DFT results

Ca₅O₆Zn [P-6m2]; optB88-vdW; hole mass (harmonic mean over directions): 3.933 m_e
In2AlN3 [Cmc21]; GGA-PBEsol; hole mass (harmonic mean over directions): 0.286 m_e
NaLiS2 [P63/mmc], +3% biaxial strain in the (0001) plane; WC; hole mass (harmonic mean over directions): 0.766 m_e; energy relative to the unstrained cell: 7.452 meV/atom; mean in-plane stress, positive in tension: 1.958 GPa
ordered Sn₀.₅Si₀.₅O₂ [P2], under uniaxial strain of +1% in the [010] direction; mBJ; hole mass (harmonic mean over directions): 8.617 m_e
B4N3P [R-3m], +4.5% shear strain between [1-100] and [11-20]; GFN1-xTB (tight binding) (remark: doubtful); hole mass (harmonic mean over directions): 1.590 m_e
GaScO3 [R3m]; GGA-PBEsol; hole mass (harmonic mean over directions): 0.647 m_e
N₄PbSi₂ [I-42d]; RPBE (remark: doubtful); hole mass (harmonic mean over directions): 2.258 m_e
YSc2In2N5 [Immm], +2% biaxial strain in the (100) plane; GGA-PBEsol; hole mass (harmonic mean over directions): 0.437 m_e; energy relative to the unstrained cell: 11.59 meV/atom; mean in-plane stress, positive in tension: 7.473 GPa
ZrSnHf2Si2O12 [C2], -3% uniaxial strain along [010], other dimensions held; GGA-PBE (remark: doubtful); hole mass (harmonic mean over directions): 3.094 m_e
sillimanite (Al2SiO5) [Pnma], +3% biaxial strain in the (100) plane, other dimensions held; GGA-PBEsol; hole mass (harmonic mean over directions): 2.411 m_e; energy relative to the unstrained cell: 22.88 meV/atom; mean in-plane stress, positive in tension: 11.43 GPa
ordered Si₀.₃Ge₀.₇ [R3m]; rev-vdW-DF2; hole mass (harmonic mean over directions): 0.055 m_e
ordered RbSrCl₁.₅I₁.₅ [Pmmm]; GGA-PBE; hole mass (harmonic mean over directions): 2.105 m_e
tetragonal chalcocite (Cu₂S); r2SCAN+D3(BJ)-ATM; hole mass (harmonic mean over directions): 0.998 m_e [expt.: Cu2S (P21/c): hole mass = 1.82 m_e (2.2e+19 carriers per cm³, 300 K, undoped)]
Al₂N₆Sc₃Y [Cm]; GGA-PBEsol; hole mass (harmonic mean over directions): 0.646 m_e
Ge₁₁Si [Cm]; MS2 (remark: doubtful: the gap is so narrow that the bands may be inverted); hole mass (harmonic mean over directions): 0.044 m_e
TiSiO4 [P2]; revTPSS (remark: doubtful); hole mass (harmonic mean over directions): 2.268 m_e
vacancy-ordered double perovskite Cs₂HfI₆; GLLB-SC (remark: doubtful); hole mass (harmonic mean over directions): 0.998 m_e
ordered CaZr₀.₅Ti₀.₅O₃ [P4/mmm]; PW91; hole mass (harmonic mean over directions): 1.443 m_e
Cd5Zn5S2Se8 [Cm]; GGA-PBE; hole mass (harmonic mean over directions): 0.247 m_e
ordered In₀.₇₅Ga₀.₂₅Se₀.₆₂₅S₀.₃₇₅ [Pm], -2.4% equibiaxial strain in (001), other strain components zero; PBE+D3(BJ); hole mass (harmonic mean over directions): 0.257 m_e; energy relative to the unstrained cell: 9.955 meV/atom; mean in-plane stress, positive in tension: -2.517 GPa
Al₃BN₆Sc₂ [Cm]; LDA; hole mass (harmonic mean over directions): 3.948 m_e
ScInN2 [P4/mmm]; GGA-PBEsol (remark: doubtful); hole mass (harmonic mean over directions): 0.514 m_e
Cs₂GeI₆Pb [Fm-3m]; GGA-PBE; hole mass (harmonic mean over directions): 0.077 m_e
CsNbO₆W [Imma], (100) plane strained biaxially by +4.5%; GGA-PBE; hole mass (harmonic mean over directions): 1.801 m_e; energy relative to the unstrained cell: 49.52 meV/atom; mean in-plane stress, positive in tension: 10.47 GPa